First-principles data

1. SiH$_{2}$F(ads) → SiH$_{2}$(ads) + F(ads) on the Ru(0001) surface: harmonic transition-state theory on optB88-vdW//rev-vdW-DF2 (remark: the same calculation in rev-vdW-DF2 missed its lab check on barriers) log10(k$_{f}$/s⁻¹) at 200 °C -1.9, log10(k$_{f}$/s⁻¹) at 300 °C 0.7, log10(k$_{f}$/s⁻¹) at 400 °C 2.5, log10 of the reverse rate constant in s⁻¹ at 300 °C, per site at unit coverages 9.7
2. reaction Mo(PhEt)* → Mo* + PhEt* on Mo(111), PhEt: ethylbenzene: harmonic transition-state theory on rev-vdW-DF2 (remark: this method missed its lab check on barriers; no saddle, as the path falls straight to the products) log10(k$_{f}$/s⁻¹) at 200 °C 6.1, log10(k$_{f}$/s⁻¹) at 300 °C 7.1, log10(k$_{f}$/s⁻¹) at 400 °C 7.8, log10 of the reverse rate constant in s⁻¹ at 300 °C, per site at unit coverages 11.2
3. splitting of CHCCCHCHC* into co-products CCHCHC* and CHC* on the (211) face of iridium: harmonic transition-state theory on RPBE//rev-vdW-DF2 log10(k$_{f}$/s⁻¹) at 200 °C 0.4, log10(k$_{f}$/s⁻¹) at 300 °C 2.6, log10(k$_{f}$/s⁻¹) at 400 °C 4.2, log10 of the reverse rate constant in s⁻¹ at 300 °C, per site at unit coverages -0.8
4. surface dissociation step AlBr$_{2}$Cl* + * → AlBr$_{2}$* + Cl* on Al/Sc-terminated Al$_{3}$Sc(111): harmonic transition-state theory on rev-vdW-DF2 (remark: this method missed its lab check on barriers) log10(k$_{f}$/s⁻¹) at 200 °C 10.4, log10(k$_{f}$/s⁻¹) at 300 °C 10.7, log10(k$_{f}$/s⁻¹) at 400 °C 11.0, log10 of the reverse rate constant in s⁻¹ at 300 °C, per site at unit coverages 9.7, base-10 logarithm of the reactive sticking coefficient at 300 °C 0.0
5. HCN* → CN* + H* on C49 TiSi$_{2}$(021) (Si-terminated, a < c < b setting): harmonic transition-state theory on rev-vdW-DF2 (remark: this method missed its lab check on barriers) log10(k$_{f}$/s⁻¹) at 200 °C 3.6, log10(k$_{f}$/s⁻¹) at 300 °C 5.3, log10(k$_{f}$/s⁻¹) at 400 °C 6.5, log10 of the reverse rate constant in s⁻¹ at 300 °C, per site at unit coverages 7.8, base-10 logarithm of the reactive sticking coefficient at 300 °C 0.0
6. reaction SiClCH3(a) → SiCH3(a) + Cl(a) on IrSi(011), Si termination, b < a < c axis convention: harmonic transition-state theory on rev-vdW-DF2 (remark: this method missed its lab check on barriers) log10(k$_{f}$/s⁻¹) at 200 °C 10.0, log10(k$_{f}$/s⁻¹) at 300 °C 10.6, log10(k$_{f}$/s⁻¹) at 400 °C 11.0, log10 of the reverse rate constant in s⁻¹ at 300 °C, per site at unit coverages 10.1
7. reaction OH* → H* + O* on Si-terminated tetragonal MoSi2(112) precovered with 7.3 O per nm², A = 1.24 nm²: harmonic transition-state theory on optB88-vdW//rev-vdW-DF2 (remark: the same calculation in rev-vdW-DF2 missed its lab check on clean surfaces' barriers; the surface itself rearranges; the layer rearranges into a lower form than its reference; the layer has a lower arrangement that the search missed; counts from the reactant's rearranged layer; may include a further rebuilding of the surface) log10(k$_{f}$/s⁻¹) at 200 °C 10.3, log10(k$_{f}$/s⁻¹) at 300 °C 10.8, log10(k$_{f}$/s⁻¹) at 400 °C 11.1, log10 of the reverse rate constant in s⁻¹ at 300 °C, per site at unit coverages -0.5
8. surface dissociation step CNH$_{2}$* + * → CNH* + H* on Hf/N-terminated HfN(100): harmonic transition-state theory on rev-vdW-DF2 (remark: this method missed its lab check on barriers; the program warned about an electronic state) log10(k$_{f}$/s⁻¹) at 200 °C 6.8, log10(k$_{f}$/s⁻¹) at 300 °C 7.9, log10(k$_{f}$/s⁻¹) at 400 °C 8.7, log10 of the reverse rate constant in s⁻¹ at 300 °C, per site at unit coverages -1.5
9. CHOH(ads) → COH(ads) + H(ads) on Si-terminated TaSi$_{2}$(10$\bar{1}$2): harmonic transition-state theory on optB88-vdW//rev-vdW-DF2 (remark: the same calculation in rev-vdW-DF2 missed its lab check on barriers; the surface itself rearranges) log10(k$_{f}$/s⁻¹) at 200 °C 7.2, log10(k$_{f}$/s⁻¹) at 300 °C 8.3, log10(k$_{f}$/s⁻¹) at 400 °C 9.1, log10 of the reverse rate constant in s⁻¹ at 300 °C, per site at unit coverages 7.4
10. the reaction Al(CH3)2ClF* → Al(CH3)ClF* + CH3* on Al-terminated Al3Ti(110): harmonic transition-state theory on rev-vdW-DF2 (remark: this method missed its lab check on barriers) log10(k$_{f}$/s⁻¹) at 200 °C 2.2, log10(k$_{f}$/s⁻¹) at 300 °C 3.8, log10(k$_{f}$/s⁻¹) at 400 °C 5.0, log10 of the reverse rate constant in s⁻¹ at 300 °C, per site at unit coverages 2.6
11. reaction RhCp(CO)2* → Rh(CO)2* + (Cp)* on Rh(111) precovered with 12.7 H per nm², A = 1.57 nm²: harmonic transition-state theory on rev-vdW-DF2 (remark: this method missed its lab check on clean surfaces' barriers; DFT didn't follow the whole path; may be too fast, as any rise to the separated fragments isn't counted) log10(k$_{f}$/s⁻¹) at 200 °C 6.9, log10(k$_{f}$/s⁻¹) at 300 °C 8.0, log10(k$_{f}$/s⁻¹) at 400 °C 8.7, base-10 logarithm of the reaction probability per incident gas molecule at 300 °C, if not blocked by the layer 0.0
12. the reaction Al(CH3CH(CH2)CH3)2(dmap)* → Al(CH3CH(CH2)CH3)(dmap)* + CH3CH(CH2)CH3* on Al-terminated θ-CuAl2(001), dmap: 1-dimethylamino-2-propoxide: harmonic transition-state theory on rev-vdW-DF2 (remark: this method missed its lab check on barriers) log10(k$_{f}$/s⁻¹) at 200 °C 3.5, log10(k$_{f}$/s⁻¹) at 300 °C 5.1, log10(k$_{f}$/s⁻¹) at 400 °C 6.3, log10 of the reverse rate constant in s⁻¹ at 300 °C, per site at unit coverages 1.6, base-10 logarithm of the reactive sticking coefficient at 300 °C -0.1
13. CHNH$_{2}$* → NH$_{2}$* + CH* on Al/Ni-terminated NiAl(110): harmonic transition-state theory on RPBE//rev-vdW-DF2 log10(k$_{f}$/s⁻¹) at 200 °C 5.7, log10(k$_{f}$/s⁻¹) at 300 °C 7.1, log10(k$_{f}$/s⁻¹) at 400 °C 8.2, log10 of the reverse rate constant in s⁻¹ at 300 °C, per site at unit coverages 2.2